Calculated properties

| crystal | case | theory | remark | result |
|---|---|---|---|---|
| amorphous InGaZnO4 (cooled at 270 K/ps) | O atom (bonded to 2 In, 1 Ga and 1 Zn at 1.88 to 2.22 Å), defect-free, quenched sample 8 | HSE06 on r2SCAN geometries | such values missed their lab check; a learned potential made the glass | ¹⁷O quadrupolar coupling constant C_Q -3.83 MHz |
| MgF2 surface with (110) orientation | reaction Mg* + 2 F* + 2 H2(g) → Mg vacancy + MgH2(g) + 2 HF(g) at a top Mg atom (originally bonded to 5 F), 1.58 nm² surface cell | r2SCAN+rVV10 | this method missed its lab check on which materials etch | energy of the overall reaction per atom removed 9.69 eV |
| surface reaction RhO(ads) → Rh(ads) + O(ads) on Rh(111) | - | rev-vdW-DF2 | this method missed its lab check | activation energy from the adsorbed reactant 0.13 eV |
| gaseous SnF3I⁺ | doublet, cation of: trifluoroiodotin | ωB97X-D3(BJ) | - | Sn partial atomic charge (Hirshfeld) 0.96 e; charge on each fluorine atom by Hirshfeld partitioning -0.20 e; I partial atomic charge (Hirshfeld) 0.63 e; Hirshfeld spin on Sn 0.03; Hirshfeld spin population on each F atom 0.01; Hirshfeld spin on I 0.97 |
| the reaction cyclo[CCH(O)CCHCHCH]* → CCHCHCHCCHO* on Mo(111) | - | harmonic transition-state theory on rev-vdW-DF2 | this method missed its lab check on barriers | log10 of the forward rate constant in s⁻¹ at 200 °C 4.7; log10 of the forward rate constant in s⁻¹ at 300 °C 6.2; log10 of the forward rate constant in s⁻¹ at 400 °C 7.4; base-10 logarithm of the reverse reaction rate constant in s⁻¹ at 300 °C 1.3 |
| gas-phase reaction Ru(cyclo[CHCHCHCHN])(EtCp) + SiH(NH2)3 → RuH(EtCp) + Si(NH2)3(cyclo[NCHCHCHCH]) | second reactant: a molecular model of a hydride on nitride; surface modeled: silicon nitride | r2SCAN-D4//ωB97X-D3(BJ) | not checked against measurements | molar reaction enthalpy ΔrH at T = 298 K 186.4 kJ/mol |
| gaseous AlCl(SH)⁺ | singlet, cation of: chloro(sulfanyl)aluminium | ωB97X-D3(BJ) | - | ZPE 0.299 eV |
| Si(111), with one H on each top Si atom | etch step (*Si)2SiF2 + HF(g) + HF(g) → (*Si)SiF3 + *SiH + HF(g) (HF breaking the Si-Si back bond, with a second HF as the proton's relay; once the site has reacted with 1 HF), 1.15 nm² cell | transition-state theory on ωB97M-V//r2SCAN+rVV10 with a CCSD(T) cluster correction | r2SCAN+rVV10 missed its lab check on barriers | lg(k/s⁻¹) at 25 °C, reactant already adsorbed -15.7; lg(k/s⁻¹) at 250 °C, reactant already adsorbed -3.7; lg(k/s⁻¹) at 600 °C, reactant already adsorbed 2.7 |
| hydroxylated m-HfO2(-111), OH_t = 2.3 nm⁻² and OH_br = 2.3 nm⁻² (t = terminal, br = bridging) | reaction O-Hf(NEtMe)3* + O3 → O-Hf(NEtMe)2(NMeCHMe-OOOH)* (oxidant's insertion; following O-H* + Hf(NEtMe)4 → O-Hf(NEtMe)3* + HNEtMe; the grafted Hf is bonded to two O of the surface), 1.31 nm² surface cell | rev-vdW-DF2//r2SCAN+rVV10 | not checked against measurements; a barrierless path may exist; a higher saddle may lie on the way; a lower path may exist; a spin crossing wasn't calculated; one determinant describes ozone poorly | barrier height with respect to an intermediate 0.76 eV; ΔETS with reactants at infinite separation as reference -0.90 eV; Ea,rev 1.53 eV |
| Ge(111) surface covered with adsorbed chlorine | reaction SiCl2(g) + Cl* → SiCl3* (insertion in a surface bond) at a surface Ge atom, 1.25 nm² surface cell | HSE06-D3(BJ)//r2SCAN+rVV10 | not checked against measurements | Ea from the adsorbed state 0.40 eV; ΔETS with reactants at infinite separation as reference 0.05 eV; Ea,rev 1.79 eV; ΔE‡_overall, largest rise from any state to a subsequent one 0.40 eV |
| zincblende aluminium phosphide | Sb(Al), 1×10²⁰ cm⁻³ of defects in the +2 charge state, neglecting phonon-carrier scattering | r2SCAN + T-matrix and Boltzmann transport | this method missed its lab check on dopants that give free carriers | lattice thermal conductivity κL at room temperature in the mass-only approximation for defect scattering 46.3 W/mK |
| α-cristobalite SiO2(101) with 4.9 single silanols per nm² | reaction O-H* + O-HfCl3* → (O)2HfCl2* + HCl (later ligand exchange; following O-H* + HfCl4 → O-HfCl3* + HCl; the grafted Hf is bonded to one O and one OH of the surface), 1.63 nm² cell | rev-vdW-DF2//r2SCAN+rVV10 | not checked against measurements | ΔE to the non-interacting products (reaction energy) 0.63 eV; reaction energy to the adsorbed products, before desorption 0.48 eV; product desorption energy 0.15 eV |